{"compound": "Al3AsSb2", "space_group": "Imm2", "method": "CAM-B3LYP", "calculated direct band gap [eV]": 4.531}
{"compound": "CsYIn2Br6 (cesium yttrium indium bromide)", "space_group": "R3", "method": "r²SCAN", "hole effective mass (harmonic mean over directions) [m_0]": 1.029, "elastic constant C11 [GPa]": 15.46, "elastic constant C12 [GPa]": 15.63, "elastic constant C13 [GPa]": 9.41, "elastic constant C33 [GPa]": 9.91, "elastic constant C44 [GPa]": 4.12}
{"compound": "YMnFeSi2 (yttrium manganese iron silicide)", "space_group": "I-4m2", "method": "GGA-PBEsol", "net magnetization [Bohr magnetons per atom]": 0.55}
{"compound": "ZnScSe2", "space_group": "R-3m", "system": "on the lattice of MgScSe2", "method": "GGA-PBEsol", "lowest Γ-point phonon frequency excluding acoustic modes (imaginary reported as negative) [1/cm]": 80.56, "phonon-limited basal-plane resistivity at 300 K [μΩ-cm]": 79.14, "phonon-limited resistivity along the c axis at 300 K [μΩ-cm]": 52.91, "λep": 0.466, "electronic MFP λe (T = 300 K) [nm]": 3.721}
{"compound": "CaLaSbTe", "space_group": "R3m", "method": "HSE", "calculated VBM–CBM gap [eV]": 0.87}
{"compound": "ZrNbRuN3 (zirconium niobium ruthenium nitride)", "space_group": "P6_322", "method": "HSE", "electronic density of states near the Fermi level (within about 0.4 eV) [states/eV per atom]": 0.422}
{"compound": "ordered Na0.5Li0.5AlSe2", "space_group": "I-4", "method": "DFT-LDA", "hole effective mass (harmonic mean over directions) [m_0]": 0.594}
{"compound": "ordered Sn0.5Ge0.25Si0.25", "space_group": "Pmm2", "method": "r2SCAN-L", "electronic density of states near the Fermi level (within about 0.2 eV) [states/eV per atom]": 0.044}
{"compound": "Ca2AgIn", "space_group": "P4/mmm", "method": "HSE", "remark": "doubtful: it includes the strain energy of another functional's geometry", "heat of formation [eV per atom]": -0.36}
{"compound": "PbGe4C", "space_group": "I-4m2", "system": "under 3 GPa pressure", "method": "HISS", "electronic density of states near the Fermi level (within about 0.2 eV) [states/eV per atom]": 0.119}
{"compound": "Ta2GaC MAX phase", "space_group": "P63/mmc", "method": "GGA-PBEsol", "lowest Γ-point phonon frequency excluding acoustic modes (imaginary reported as negative) [1/cm]": 63.17}
{"compound": "ScTi7 intermetallic", "space_group": "P-6m2", "method": "r²SCAN", "electronic density of states near the Fermi level (within about 0.4 eV) [states/eV per atom]": 1.023, "enthalpy of mixing ΔH_mix with respect to pure P63/mmc titanium and P63/mmc scandium [meV/atom]": 29.66}
{"compound": "ordered Zr1.5Ti0.5N2O", "space_group": "Cm", "method": "r²SCAN", "remark": "doubtful", "hole effective mass (harmonic mean over directions) [m_0]": 2.074}
{"compound": "KCa2InBr6", "space_group": "R3", "method": "HSE06+BSE", "refractive index n at 589 nm with electron-hole interaction": 2.091}
{"compound": "ordered ZnS0.5Se0.5", "space_group": "P6_3mc", "method": "PET-OMAD-S (machine-learned potential)", "average κL at 300 K [W m⁻¹ K⁻¹]": 16.10, "in-plane (⊥ c) lattice thermal conductivity at 300 K [W m⁻¹ K⁻¹]": 16.78, "lattice thermal conductivity κL along c at 300 K [W m⁻¹ K⁻¹]": 14.74, "mean κ_lat of the monoisotopic crystal at T = 300 K [W m⁻¹ K⁻¹]": 16.84}
{"compound": "MgBiO3", "space_group": "R-3", "method": "r2SCAN+D4", "hole effective mass (harmonic mean over directions) [m_0]": 1.708}